Computed values

outward diffusion of N at the Al-terminated θ-CuAl2(001) surface (the most weakly bound atom of an adsorbed layer of 9.6 N atoms/nm² (7 per cell), with the others left on the surface, from its most stable site up to 2.15 Å deep to that on the surface) was studied in RPBE on rescaled rev-vdW-DF2 geometries (remark: not checked against measurements; the layer reconstructs the surface, and other reconstructions may be lower; a whole plane shifted sideways, so it may depend on the slab's size; metastable, as a structure with another adatom moved lies lower; a lower route may have been missed), where its energy barrier for the entire pathway, neglecting zero-point vibrational energy equals 0.95 eV. Within GGA-PBEsol, wurtzite GaN with Sb on 8.33% of the cation sites (stress-free, one quasi-random Ga44Sb4N48 cell) (remark: not checked against measurements; the gap is narrow, which makes responses unsure) is found to have a longitudinal acoustic velocity along c (open circuit) of 7.30 km/s. Within ωB97M-V//r2SCAN+rVV10, the reaction Ru(dmbd)(CO)2* + H2 → Ru(dmbd)(CO)(H2)* + CO (with the co-reactant's H-H bond parted) on amorphous Si3N4 with 4.3 NH2 and 4.3 NH per nm², carrying the product of Ru(dmbd)(CO)3 → Ru(dmbd)(CO)2* + CO (1.16 nm² cell) (remark: not checked against measurements; its edge-sharing tetrahedra may be unusually reactive; one patch of a glass that a learned potential made; the slab has a lower form) is found to have a reaction energy before product desorption, relative to the separated reactants of 0.92 eV, a ΔEr for non-interacting reactants going to non-interacting products of 1.01 eV and an E_des of the gaseous product of 0.09 eV. the gas-phase dissociation C6F14⁺ → n-C4F9 + C2F5⁺ (parent molecule: perfluorohexane) was studied in ωB97M-V//ωB97X-D3(BJ) (remark: not checked against measurements), where its dissociation energy (T = 0 K) equals 1.17 eV. Within RPBE//rev-vdW-DF2, the reaction Ru(CH2CHCHCH2)(PhEt)(g) + 4 NH3(g) → Ru(s) + PhEt(g) + 4 HCN(g) + 7 H2(g) (PhEt: ethylbenzene) (remark: this method missed its lab check, putting depositions too far uphill) is found to have an electronic energy of reaction of 6.66 eV, a reaction free energy ΔG(T = 200 °C, pi = 1 bar for each gas) of 0.51 eV, a reaction free energy ΔG(T = 300 °C, pi = 1 bar for each gas) of -0.45 eV and a reaction free energy ΔG(T = 400 °C, pi = 1 bar for each gas) of -1.42 eV. An Al substitutional on Si in quartz (silicon dioxide) (No. 154) (μ_tot(q = +1) = 2 μB, μ_tot(q = 0) = 1 μB) was studied in HSE06 (remark: such values missed their lab check), where its ħΩ (charge +1, +1/0 configuration coordinate) equals 27 meV, its Franck–Condon relaxation energy in charge state 0 after a vertical transition from charge state +1 equals 1.09 eV, its Huang–Rhys factor S for relaxation in charge state 0 from the geometry of charge state +1 equals 23 and its ħΩ (charge 0, +1/0 configuration coordinate) equals 37 meV. the aqueous conversion of [SiF3(OH)(H2O)] (trigonal bipyramidal, singlet) to [SiF3(OH)(H2O)2] (octahedral, singlet) (balanced by liquid water) was studied in LC-ωPBE-D3(BJ)/SMD//B3LYP-D4 with no outer waters (remark: not checked against measurements), where its Gibbs energy change under standard-state conditions at 25 °C equals 22.8 kJ mol⁻¹. An O atom (bonded to 2 In, 1 Ga and 1 Zn at 1.89 to 2.37 Å) in amorphous oxide with a metal composition of In:Ga:Zn = 2:1:1 (non-defective cell, melt-quench realization 5) was studied in LAK on r2SCAN geometries (remark: such values missed their lab check; a learned potential made the glass), where its ¹⁷O quadrupolar coupling constant C_Q equals 3.10 MHz. Within a collision-limit estimate on ωB97M-V//PBE0-D3(BJ), the gas-phase reaction Fe(C2H4)(CO)4 → Fe(C2H4)(CO)3 + CO (remark: not checked against measurements; unsure, as CCSD(T) disagrees; a ground state's spin is unsure) is found to have a maximum possible log10 k∞ at 200 °C, k∞ in s⁻¹ of 6.0, a maximum possible log10 k∞ at 300 °C, k∞ in s⁻¹ of 8.4 and a maximum possible log10 k∞ at 400 °C, k∞ in s⁻¹ of 10.1. Within RPBE, a 4-atom In cluster on bare tetragonal W2N(001), of the β-Mo2N type (unreacted with the surface) (remark: the same calculation in r2SCAN+rVV10 missed its lab check; the surface is metastable, as it has a lower form) is found to have an energy of the heaped or upright form less the flat-lying form of 0.50 eV. Within PBEsol + a wind-force scattering model, the jump of one solute Ge atom into a neighboring Ir vacancy in iridium (No. 225) (d = 2.72 Å, Δ(x, y, z) = (0, 0.5, 0.5) in fractional coordinates) (remark: the same calculation in r2SCAN missed its lab check; its sign is often wrong in transition metals) is found to have an electron-wind coefficient K = Z*_wind ρ for current along the jump (negative for a push along the electron flow) of 41 uOhm cm. Within ωB97M-V//PBE0-D3(BJ), the gas-phase reaction GaH2(iPr) → GaH + C3H8 (remark: not checked against measurements) is found to have a HTS − H_reactants at 298 K, single step of 231.4 kJ mol⁻¹, a ΔG‡ (298 K, 1 bar), one step of 234 kJ mol⁻¹, a ΔG‡ (500 K, 1 bar), one step of 235 kJ mol⁻¹ and a ΔG‡ (700 K, 1 bar), one step of 236 kJ mol⁻¹. Within r2SCAN+rVV10, a Cl atom (bonded to Mo; one of 2 alike) of intact adsorbed MoO2Cl2 on Si0.5Ge0.5(100) with every Si–Ge dimer saturated by OH (on Si) and H (on Ge), adjacent dimers in a row oppositely oriented (adsorbed at a surface density of 0.82 × 10¹⁴ per cm²) (remark: one random arrangement of the alloy; at best metastable, as a reacted form is lower) is found to have a d(Cl–Mo) of 2.29 Å and a height relative to the topmost heavy atom of the surface before adsorption of 2.1 Å. Within HSE06-D3(BJ)//r2SCAN+rVV10, the reaction SiH2Cl* → SiHCl* + H* (decomposition of an adsorbed fragment; the group's H moves to a surface Si atom that is three or more bonds from its site, and its Si atom bonds to a surface C atom that is two bonds from its site) at the two atoms of one dimer (Si-SiH2Cl and Si-Cl) on otherwise clean Si(001)-2×1 with one C atom replacing the atom at the nearest equivalent top site not bonded to the site (in-plane supercell area 2.36 nm²) (remark: r2SCAN+rVV10 missed its lab check on barriers; a lower path may exist; its electronic state is in doubt; the reference surface relaxed to a lower form) is found to have an energy barrier of 1.59 eV and a ΔE‡_rev of 2.11 eV. the decomposition of surface-bound MoO3 to surface-bound MoO2 and oxygen adatom on Mo(111) was studied in harmonic transition-state theory on rev-vdW-DF2 (remark: this method missed its lab check on barriers), where its decadic logarithm of the forward rate coefficient in s⁻¹ at 200 °C equals 5.8, its decadic logarithm of the forward rate coefficient in s⁻¹ at 300 °C equals 7.0, its decadic logarithm of the forward rate coefficient in s⁻¹ at 400 °C equals 7.9, its lg(k_rev/s⁻¹) at 300 °C, site-normalised, unit coverages equals 8.9 and its log10 of the reaction probability per incident gas molecule at 300 °C equals 0.0. monoclinic (P21/c) Hf0.5Zr0.5O2 with Ba on 3.12% of the cation sites and compensating vacancies on 1.56% of the O sites (clamped to the polar phase's (111) plane at +3% biaxial strain, in its own lowest orientation, one quasi-random Zr16Hf15BaO63 cell) was studied in HSE06 on r2SCAN+rVV10 geometries (remark: not checked against measurements), where its calculated band-gap energy (counting any defect levels) equals 5.40 eV. Within HSE06, a substitutional F atom in carbon (No. 227) (charge +2, spin 1/2, about C3v symmetry, nucleus: C with 4 C at 1.53 to 1.55 Å, 2.53 Å from the atom with the most spin, mean of 3 alike, the lower in isotropic coupling's size of 2 such) is found to have an isotropic ¹³C hyperfine coupling constant of 10.0 MHz, a b(¹³C) (where A∥ = a + 2b) of 0.82 MHz, a local spin population from Voronoi analysis of 0.006 electrons, a s-orbital spin population in the atom's PAW sphere of 0.001 electrons and a net p-electron spin within the atom's projector augmented-wave sphere of 0.002 electrons. solid Cu(C7H10)(C5F7O2) (C7H10 has SMILES C=C(C)C#CCC, C5F7O2 has SMILES O=C(C(F)=C([O-])C(F)(F)F)C(F)(F)F) (molecular solid crystallizing in P21/c, primitive cell containing 4 formula units) was studied in rev-vdW-DF2 (remark: this method missed its lab check on differences between like compounds; probably too high, as the crystal has no thermal expansion or disorder), where its S_gas − S_solid at 298 K and 1 bar equals 249 J/(mol K). a free pair of neutral lithium and chlorine atoms (lowest state found, referenced to the free atoms) was studied in scalar-relativistic PBE0 (remark: not checked against measurements), where its interaction energy ΔE_int at 1.2 Å equals 6.396 eV, its interaction energy ΔE_int at 1.3 Å equals 2.443 eV, its interaction energy ΔE_int at 1.4 Å equals -0.275 eV and its interaction energy ΔE_int at 1.5 Å equals -2.094 eV. Within GGA-PBEsol, polar o-HfO2 with 6.25% of the cations replaced by Er and 1.56% of the O sites left vacant as compensation (fully relaxed Hf30Er2O63 supercell, one special quasi-random structure) (remark: not checked against measurements) is found to have an average high-frequency dielectric constant ε∞ of 5.07. Within HSE06, a complex of a H interstitial and a vacant Sc site in C-type scandia (ground-state structure at each charge state q) (remark: the pair may not be bound; not checked against measurements) is found to have a relaxation volume at charge -4, Fermi level at the top of the valence band of 16.6 Å^3, an Ω_rel for q = -4 with EF at the conduction-band minimum of 11.4 Å^3, a slope of defect formation energy vs. (001) biaxial tensile strain, charge state -4, Fermi level at VBM of -213 meV/%, a rate of change of the formation energy with uniaxial-stress tensile strain along [110], q = -4, Fermi energy at the valence band edge, lowest value over orientations of -108 meV/% and a max. dE_f/dε over orientations (uniaxial stress ∥ [110], tensile ε > 0, q = -4, EF = E_VBM) of -54 meV/%. Within r2SCAN + T-matrix and Boltzmann transport, a F substitutional on As in aluminum arsenide (neutral charge state, relaxed off-site F, interstitial-vacancy-like configuration) (remark: this method missed its lab check) is found to have a 300 K lattice thermal conductivity at a defect density of 1E17 cm-3 of 100 W m⁻¹ K⁻¹, a lattice thermal conductivity at 300 K for a defect concentration of 1 × 10¹⁸ cm⁻³ of 95.7 W m⁻¹ K⁻¹, a κ_lat(300 K) at a defect concentration of 1×10¹⁹ cm⁻³ of 71.0 W m⁻¹ K⁻¹, a κ_latt(300 K) at a defect concentration of 1×10²⁰ cm⁻³ of 30.3 W m⁻¹ K⁻¹ and a lattice thermal conductivity κL (300 K, 1e21 defects/cm³) of 10.4 W m⁻¹ K⁻¹. Within ωB97X-D3(BJ), gaseous RuOCl4 (name: tetrachlorooxoruthenium) is found to have a zero-point energy correction of 0.263 eV, a lowest harmonic vibrational frequency of 66 cm⁻¹ and a highest harmonic frequency of 1156 cm⁻¹. dissociative electron ionisation of isolated CoBr(CO) (products: CoBr, CO⁺, 2 e⁻) was studied in CCSD(T)//ωB97X-D3(BJ) (remark: not checked against measurements), where its thermodynamic threshold (T = 0 K) equals 15.89 eV.